HSE06+D3 predicts that C7H8N4S (P21) has a shortest distance from H to its first shell of neighbours of 1.024 Å and a longest distance from H to its first shell of neighbours of 1.092 Å.
r2SCAN+D3(BJ) gives C12H6N2O2S2 (P2_1/c) a shortest distance from H to its first shell of neighbours of 1.027 Å and a longest distance from H to its first shell of neighbours of 1.080 Å.
HSE06+D3 predicts that C2H12B2N2 (P2_1/c) has a shortest distance from H to its first shell of neighbours of 1.020 Å and a longest distance from H to its first shell of neighbours of 1.226 Å.
HSE06+D3 gives C7H8N4Te (P2_1) a shortest distance from H to its first shell of neighbours of 1.025 Å and a longest distance from H to its first shell of neighbours of 1.091 Å.
HSE06+D3 gives C2H4N2Se2 (P21/c) a shortest distance from H to its first shell of neighbours of 1.028 Å and a longest distance from H to its first shell of neighbours of 1.085 Å.
r2SCAN+rVV10 predicts that C3H6MoN2O6 (P2_1/m) has a shortest distance from H to its first shell of neighbours of 0.976 Å and a longest distance from H to its first shell of neighbours of 1.077 Å.
r2SCAN+D3(BJ) predicts that C16H6S6 (C2/c) has a shortest distance from H to its first shell of neighbours of 1.078 Å and a longest distance from H to its first shell of neighbours of 1.081 Å.
HSE06+D3 gives C14H24Ge2 (C2/m) a shortest distance from H to its first shell of neighbours of 1.083 Å and a longest distance from H to its first shell of neighbours of 1.091 Å.
HSE06+D3 gives LiH3N3C3Se3Cl (R3m) (under 4 GPa pressure) (remark: doubtful: two programs disagree under rev-vdW-DF2) a shortest distance from H to its first shell of neighbours of 1.019 Å and a longest distance from H to its first shell of neighbours of 1.019 Å.
r2SCAN+D3(BJ) predicts that C18H10Cl2N2O4 (P2_1/c) (under 2 GPa pressure) (remark: doubtful: a label or description may not fit the structure that was computed) has a shortest distance from H to its first shell of neighbours of 1.076 Å and a longest distance from H to its first shell of neighbours of 1.089 Å.